Calculated properties

Task: estimate the vdW-DF-C09 result for Mo3WS8 (space group Pmm2).
Answer: minimum optical phonon frequency ω_min at the Γ point (imaginary modes negative) 37.76 cm⁻¹

Q: What does LDA give for TiGeSi (space group Fdd2) (+3.6% shear strain between [100] and [001])?
A: The mean nearest-neighbor separation is 2.543 Å, the smallest first-neighbour distance of germanium is 2.542 Å and the distance from Ge to its farthest first-shell neighbor is 2.830 Å.

Task: estimate the PET-OMat-S (machine-learned potential) result for Ru3Cu2NiAl6 (space group Cmmm).
Answer: minimum optical phonon frequency ω_min at the Γ point (imaginary modes negative) 66.80 cm⁻¹

Q: What does PET-OMat-S (machine-learned potential) give for Hf5CN4 (space group I4/mmm) (-3% uniaxial strain along [110])?
A: The cell volume per atom is 11.6 A^3/atom.

Q: What does MACE-MPA-0 (machine-learned potential) give for Li2TaNbS6 (space group R3) (remark: without LO-TO splitting)?
A: The maximum zone-center phonon frequency (no LO-TO splitting) is 378 cm⁻¹.

Task: estimate the r2SCAN+rVV10 result for a nanosheet of CrBr3.
Answer: IP 7.02 eV

Q: What does PBE give for InGaPSb (space group Pm) (+0.75% biaxial strain in the (001) plane)?
A: The distance from Ga to its farthest first-shell neighbor is 2.713 Å and the out-of-plane strain ε_⊥ for the (001) orientation is -0.515 %.

Task: estimate the GFN1-xTB (tight binding) result for Si2CN4 (space group Aea2) (+2.4% biaxial strain in the (001) plane).
Answer: cell volume per atom 14.7 A^3/atom